YInN2 [P4/mmm] / DFT (PBE) / DOS within ~0.2 eV of EF 0.020 states/eV per atom
orthorhombic lead(II) oxide / PBE+D3(BJ) / formation energy from the elements -1.12 eV atom⁻¹ [experimental value: formation enthalpy = -218 kJ/mol (298 K, yellow form)]
monoclinic cobalt diantimonide (001) [P21/c], thickness t = 11.7 Å / DFT (PBE) / mean distance to the closest neighbouring atom 2.496 Å / film thickness t from the outermost nuclear positions 9.635 Å / min. internuclear distance 2.451 Å
Ga3AlP2As2 (010) [Cm], thickness t = 3.9 Å / DFT (r2SCAN) / IP 5.74 eV
Ga2YInAl2N6 [Cm] / optB88-vdW (remark: doubtful: the cell and its end members may not have kept one structure) / GaInAlN3–GaYAlN3 mixing energy (C2/m endmembers as reference) -2.134 meV/atom
Hf2ZrTiTe8 [P2/m] / PBE+D3(BJ) (remark: doubtful: the average over energy may be far from the value at the Fermi level itself, and can even change the other way) / DOS within ~0.4 eV of EF 0.348 states/eV per atom
NbN (niobium nitride), (10-10) surface slab, ≈10 Å thick, Nb → Ta substitution at the outermost Nb sites / DFT (PBEsol) / DOS within ~0.2 eV of EF 0.458 states/eV per atom
BaCuB2O5 [C2], V_O^0 (site 1 of 3), 27 atoms per supercell, pure elements as reference / optB88-vdW (remark: doubtful: it includes the strain energy of another functional's geometry) / defect formation energy 5.75 eV